DFT results

Formula; Space group; System; Functional; Remark; E_f [eV]
SnSi2CGe2; Imm2; neutral Ge-on-Sn antisite, 30-atom cell, from the pure elements; MACE-MPA-0 (machine-learned potential); doubtful: it relaxed to a cell whose proportions differ from the given one's by over 8%; 0.02
rhombohedral SnP3; R-3m; neutral V_{Sn} defect, 32-site supercell, μ_Sn at the Sn-rich limit; LAK; doubtful: it includes the strain energy of another functional's geometry; -0.02
monoclinic ordered Si2.5Ge0.5N4; Pm; neutral Ge_{i} defect, 28-atom cell, chemical potentials of the pure elements; DFT-r2SCAN; doubtful: it includes the strain energy of another functional's geometry; 6.05
TiMoSe2Te2; P3m1; neutral Te-on-Se antisite (next to 3 Mo), 24-atom cell, from the pure elements; r2SCAN+rVV10; doubtful: it includes the strain energy of another functional's geometry; 0.57
cubic InN; F-43m; neutral V_{In} defect, 32-site supercell, μ_N at the N-rich limit; DFT-PBE; doubtful: it includes the strain energy of another functional's geometry; 5.93
Pb5SnS4Se2; P-1; neutral S vacancy (next to 4 Pb and 2 Sn), 24-atom cell, from the pure elements; DFT-PBE; -; 1.96
monoclinic ordered W0.5Mo0.5S1.75Se0.25; Pm; neutral W_{Mo} defect (next to 5 S and 1 Se), 24-atom cell, chemical potentials of the pure elements; PBE+D3(BJ); -; 0.21
tetragonal ordered Zr0.5Hf0.5O2; P-4m2; neutral V_{O} defect (next to 2 Hf), (001) biaxial strain ε = +1%, 24-atom cell, relative to the pure elements; SevenNet-0 (machine-learned potential); -; 6.46
monoclinic ordered SnGe1.5Si0.5N4; Cm; neutral V_{N} defect (site 6 of 6), 28-atom cell, chemical potentials of the pure elements; PET-OMAD-S (machine-learned potential); -; 1.07
tetragonal Zr2Al; I4/mcm; neutral C_{i} defect, in-plane strain: -0.8% biaxial, plane: (001), cell size: 24 atoms, μ_Zr at the Zr-rich limit; DFT-PBE; doubtful: it includes the strain energy of another functional's geometry; -0.27
orthorhombic W2MoVS8; Pmm2; neutral S_{W} defect (site 1 of 2), 24-atom cell, chemical potentials of the pure elements; PET-OMat-S (machine-learned potential); doubtful: it includes the strain energy of another functional's geometry; 5.86
tetragonal Hf4CN2; I4/mmm; neutral V_{C} defect, 35-atom cell, chemical potentials of the pure elements; PET-MAD-S 1.6 (machine-learned potential); -; 2.56